Calculated properties

[transition-state theory on ωB97M-V//r²SCAN+rVV10] a-Al2O3 with 7.2 F/nm², reaction F* + HfCl4 → Cl* + HfFCl3, supercell area 1.11 nm², p_gas = 10 Pa (remark: r2SCAN+rVV10 missed its lab check on sticking probabilities; a higher saddle may lie on the way; a lower path may exist; includes a rearrangement of the surface; one patch of a glass that a learned potential made; other bonds change too; the product can fall back, so it assumes a further step that takes 1 s; the saddle may be that of another motion; the slab has a lower form): log10 of the net rate per site in s⁻¹ at 150 °C, ignoring competing reactions = 0.4, log10 of the net rate per site in s⁻¹ at 250 °C, ignoring competing reactions = 3.0, log10 of the net rate per site in s⁻¹ at 450 °C, ignoring competing reactions = 3.8
[transition-state theory on HSE06-D3(BJ)//r²SCAN+rVV10] a-HfO2 with an OH site density of 6.7 sites/nm², reaction O-H* + GaCl3 → O-GaCl2* + HCl at a full inhibitor layer of (dimethylamino)trimethylsilane (bound by SiMe3(NMe2) + H* → SiC3H9* + C2H7N; 2.5 per nm²), supercell area 1.19 nm², p_gas = 10 Pa (remark: not checked against measurements; from a constrained structure, not a true saddle; one patch of a glass that a learned potential made; the top may be a constrained point on the way into the layer; with estimated vibrations): log10 of the net rate per site in s⁻¹ at 150 °C, ignoring competing reactions = -5.7, log10 of the net rate per site in s⁻¹ at 250 °C, ignoring competing reactions = -2.1, log10 of the net rate per site in s⁻¹ at 350 °C, ignoring competing reactions = 0.3
[transition-state theory on rev-vdW-DF2//r²SCAN+rVV10] bare W(110) surface, tetraisopropoxohafnium adsorbed on a full inhibitor layer of aniline (bound by aniline → C6H6N* + ½ H2; 2.7 per nm²), supercell area 1.48 nm², p_gas = 10 Pa (remark: not checked against measurements; with estimated vibrations): log10 θeq of the intact molecule at 250 °C, neglecting reactions = -5.6
[HSE06-D3(BJ)//r²SCAN+rVV10] a-SiO2 with an OH site density of 4.1 sites/nm², reaction [C8H17O3P]H* + Hf(NMe2)4 → [C8H17O3P]Hf(NMe2)3* + HNMe2 (Hf(NMe2)4 = tetrakis(dimethylamido)hafnium) at a full inhibitor layer of octylphosphonic acid (bound by OctPO3H2 + OH* → PC8H18O3* + H2O; 4.1 per nm²), cell footprint 1.45 nm² (remark: not checked against measurements; a product has no bond to the surface, and might desorb; one patch of a glass that a learned potential made; other bonds change too; the slab has a lower form): reaction energy including product desorption, relative to the separated reactants = -0.52 eV
[HSE06-D3(BJ)//r²SCAN+rVV10] (2×1)-reconstructed Si0.5Ge0.5(100) with each dimer atom capped by one H, reaction Ge-H* + RuO4 → Ge-(RuO4·H)*, cell footprint 1.22 nm² (remark: r2SCAN+rVV10 missed its lab check on barriers; one random arrangement of the alloy): ETS relative to the separated reactants = -0.35 eV
[RPBE//r²SCAN+rVV10] bare Ru(0001) surface, reaction Mn(EtCp)2 → C14H17Mn* + H* (by C-H scission; Mn(EtCp)2 = bis(ethylcyclopentadienyl)manganese), cell footprint 1.01 nm² (remark: r2SCAN+rVV10 missed its lab check on barriers; crowded by its periodic images; the gas's spin state is unsure): ETS relative to the separated reactants = -0.57 eV
[optB88-vdW//r²SCAN+rVV10] β-Si3N4(0001) with 6.0 OH and 6.0 NH per nm², carrying the product of O-H* + MoCp2H2 → O-MoH(C5H5)2* + H2, reaction MoH(C5H5)2* + H2 → MoH2(C5H5)* + CpH, cell footprint 1.50 nm² (remark: not checked against measurements; the slab has a lower form): transition-state energy relative to the adsorbed state = 2.07 eV, ETS relative to the separated reactants = 1.97 eV, reaction energy including product desorption, relative to the separated reactants = 1.56 eV
[transition-state theory on rev-vdW-DF2//r²SCAN+rVV10] OH-terminated wz-CoO(0001), 5.7 bridge-bonded OH per nm², a model for cobalt's native oxide, reaction MoO2Cl2 → MoO2Cl2* (between the inhibitors) at a full inhibitor layer of 3-hexyne (bound by hexyne + H* → C6H11*; 2.8 per nm²), less one molecule per cell,, supercell area 1.40 nm², p_gas = 10 Pa (remark: not checked against measurements; a lower path may exist; a surface atom is drawn up, over an unknown barrier; from a constrained structure, not a true saddle; the reference layer relaxed to a lower form; the top may be a constrained point on the way into the layer; this method nearly closes the oxide's gap; with estimated vibrations): log10 of the net rate per site in s⁻¹ at 250 °C, ignoring competing reactions = -4.6, log10 of the net rate per site in s⁻¹ at 400 °C, ignoring competing reactions = -1.1, log10 of the net rate per site in s⁻¹ at 550 °C, ignoring competing reactions = -2.5
[r²SCAN+rVV10] bare Cu(111), HfCl4 adsorbed on a full inhibitor layer of thiophene (bound by thiophene → C4H3S* + ½ H2; 4.7 per nm²), 1.48 nm² cell: d(Hf_mol···C_inh), shortest = 2.85 angstrom, vertical distance of the precursor's Hf above the undisturbed layer's highest heavy atom = 2.0 angstrom, Bader charge of the adsorbate = -0.08 e
[transition-state theory on ωB97M-V//r²SCAN+rVV10] Ge(100)-(2×1), with one H on each dimer atom, reaction Ge-H* + PH2(tBu) → Ge-PH(tBu)* + H2 (PH2(tBu) = (tert-butyl)phosphine), 1.28 nm² cell, gas at 10 Pa (remark: r2SCAN+rVV10 missed its lab check on sticking probabilities; with estimated vibrations): log10 of the net rate per site in s⁻¹ at 150 °C, ignoring competing reactions = -23.5, log10 of the net rate per site in s⁻¹ at 250 °C, ignoring competing reactions = -19.0, log10 of the net rate per site in s⁻¹ at 350 °C, ignoring competing reactions = -16.0, log10 of the net rate per site in s⁻¹ at 450 °C, ignoring competing reactions = -13.7
[transition-state theory on ωB97M-V//r²SCAN+rVV10] amorphous Ta2O5 with 4.7 OH per nm² after the reaction O-H* + MoO2(acac)2 → O-MoO2(acac)* + Hacac, H2 adsorbed, supercell area 1.27 nm², p_gas = 10 Pa (remark: not checked against measurements; one patch of a glass that a learned potential made; the precursor's own reaction is doubtful; the reference surface relaxed to a lower form; the slab has a lower form): log10 θeq of the intact molecule at 250 °C, neglecting reactions = -7.6
[transition-state theory on r²SCAN+rVV10] clean (100)-oriented TiN surface, reaction Mo(cht)(CO)3 → Mo(cht)(CO)2* + CO* (and then CO leaves to the gas; Mo(cht)(CO)3 = tricarbonyl(cycloheptatriene)molybdenum) at a full inhibitor layer of bis(dimethylamino)dimethylsilane (bound by SiMe2(NMe2)2 → SiC4H12N* + C2H6N*; 1.1 per nm²), less one molecule per cell,, supercell area 1.78 nm², p_gas = 10 Pa (remark: not checked against measurements; with estimated vibrations): EA (Arrhenius) for volatile product desorption at 250 °C = 0.98 eV, base-10 logarithm of the Arrhenius A factor for release of the gaseous product from the surface, in s⁻¹, at 250 °C = 15.8, common logarithm of k_des in s⁻¹ for the volatile product at 250 °C = 6.3
[transition-state theory on HSE06-D3(BJ)//r²SCAN+rVV10] hydroxylated wurtzite ZnO(0001), with 5.6 bridging OH per nm², reaction O-[C3H9Si]* + HfCl4 → O-HfCl3* + [C3H9Si]Cl at a full inhibitor layer of (dimethylamino)trimethylsilane (bound by SiMe3(NMe2) + H* → SiC3H9* + C2H7N; 2.8 per nm²), 1.44 nm² cell, gas at 10 Pa (remark: not checked against measurements; from a constrained structure, not a true saddle; the polar slab has an unscreened field; the top may be a constrained point on the way into the layer; with estimated vibrations): Arrhenius activation energy Ea with the adsorbed state as initial state, T = 250 °C = 0.50 eV, log10 of the rate constant from the adsorbed state in s⁻¹ at 250 °C = 7.3, log10 of the reactive sticking probability at 250 °C = -6.1
[transition-state theory on optB88-vdW//r²SCAN+rVV10] amorphous MoO3 with 4.1 OH per nm² (a model of molybdenum's native oxide), carrying the product of Ru(PhEt)(Et-chd) → Ru(PhEt)* + Et-chd, reaction Ru(PhEt)* + H2 → Ru(H2)* + PhEt, supercell area 1.46 nm², p_gas = 10 Pa (remark: not checked against measurements; a lower path may exist; from a constrained structure, not a true saddle; its electronic state is in doubt; one patch of a glass that a learned potential made; the precursor's own reaction is doubtful; with estimated vibrations): log10 of the reactive sticking probability at 250 °C = -9.3
[rev-vdW-DF2//r²SCAN+rVV10] AlN(0001), with NH2 on three in four of the top Al atoms and NH3 on the rest, carrying the product of Mo(PhEt)2 → Mo(PhEt)* + PhEt, reaction Mo(PhEt)* + H2 → MoH(PhEt·H)*, cell footprint 1.00 nm² (remark: not checked against measurements; a higher saddle may lie on the way; a lower path may exist; its electronic state is in doubt; the polar slab has an unscreened field; the precursor's own reaction is doubtful; the reference surface relaxed to a lower form): ETS relative to the separated reactants = 0.71 eV
[optB88-vdW//r²SCAN+rVV10] bare Co(0001) surface, reaction Ru(EtCp)2 → C14H17Ru* + H* (by C-H scission; Ru(EtCp)2 = bis(ethylcyclopentadienyl)ruthenium) at a full inhibitor layer of trimethoxy(propyl)silane (bound by Si(nPr)(OMe)3 → SiC6H15O3* + ½ H2; 1.4 per nm²), cell footprint 1.47 nm² (remark: not checked against measurements; an unconfirmed saddle; the inhibitors move aside, over an unknown barrier): ETS relative to the separated reactants = -0.22 eV, transition-state energy relative to the adsorbed state = 0.94 eV, ΔETS, inhibited minus uninhibited surface, each at its best site = 0.23 eV